First-principles data

When monoclinic fergusonite NbLuO$_4$ is calculated with r2SCAN, the rms displacement along one axis at 0 K (Lu) is 0.030 Å, the rms displacement along one axis at 0 K (Nb) is 0.032 Å and the rms displacement along one axis at 0 K (O) is 0.055 Å. We ran r2SCAN on tetragonal ZnCu$_2$O$_4$ [No. 88] and found that its rms displacement along one axis at 0 K (Cu) is 0.036 Å, its rms displacement along one axis at 0 K (Zn) is 0.043 Å and its rms displacement along one axis at 0 K (O) is 0.056 Å. When tetragonal InAuTe$_2$ [No. 121] is calculated with r2SCAN+rVV10, the rms displacement along one axis at 0 K (Au) is 0.044 Å, the rms displacement along one axis at 0 K (In) is 0.047 Å and the rms displacement along one axis at 0 K (Te) is 0.044 Å. When cubic MnAg$_6$GeS$_8$ [No. 216] is calculated with r2SCAN, the rms displacement along one axis at 0 K (Ag) is 0.056 Å, the rms displacement along one axis at 0 K (Mn) is 0.049 Å, the rms displacement along one axis at 0 K (Ge) is 0.044 Å and the rms displacement along one axis at 0 K (S) is 0.057 Å. We ran r2SCAN+rVV10 on Sn2SiS4 [P21/c] and found that its rms displacement along one axis at 0 K (Sn) is 0.049 Å, its rms displacement along one axis at 0 K (Si) is 0.051 Å and its rms displacement along one axis at 0 K (S) is 0.057 Å. When Zr2Fe3Si [P63/mmc] is calculated with r2SCAN, the rms displacement along one axis at 0 K (Zr) is 0.035 Å, the rms displacement along one axis at 0 K (Fe) is 0.038 Å and the rms displacement along one axis at 0 K (Si) is 0.047 Å. We ran r2SCAN on hexagonal NbTaLi$_2$O$_4$ [No. 187] and found that its rms displacement along one axis at 0 K (Li) is 0.087 Å, its rms displacement along one axis at 0 K (Ta) is 0.023 Å, its rms displacement along one axis at 0 K (Nb) is 0.028 Å and its rms displacement along one axis at 0 K (O) is 0.049 Å. When tetragonal ScLiF$_4$ [No. 88] is calculated with r2SCAN, the rms displacement along one axis at 0 K (Li) is 0.082 Å, the rms displacement along one axis at 0 K (Sc) is 0.042 Å and the rms displacement along one axis at 0 K (F) is 0.061 Å. When orthorhombic ScOCl [No. 59] is calculated with r2SCAN+rVV10, the rms displacement along one axis at 0 K (Sc) is 0.042 Å, the rms displacement along one axis at 0 K (O) is 0.054 Å and the rms displacement along one axis at 0 K (Cl) is 0.062 Å. When CoPd2Te2 [Ibam] is calculated with r2SCAN, the rms displacement along one axis at 0 K (Co) is 0.040 Å, the rms displacement along one axis at 0 K (Pd) is 0.042 Å and the rms displacement along one axis at 0 K (Te) is 0.035 Å. We ran r2SCAN on hexagonal Ir$_2$ZrK$_3$O$_9$ [No. 194] and found that its rms displacement along one axis at 0 K (K) is 0.059 Å, its rms displacement along one axis at 0 K (Zr) is 0.034 Å, its rms displacement along one axis at 0 K (Ir) is 0.026 Å and its rms displacement along one axis at 0 K (O) is 0.058 Å. We ran r2SCAN on orthorhombic SnCoCuS$_4$ [No. 74] and found that its rms displacement along one axis at 0 K (Cu) is 0.049 Å, its rms displacement along one axis at 0 K (Co) is 0.038 Å, its rms displacement along one axis at 0 K (Sn) is 0.035 Å and its rms displacement along one axis at 0 K (S) is 0.046 Å.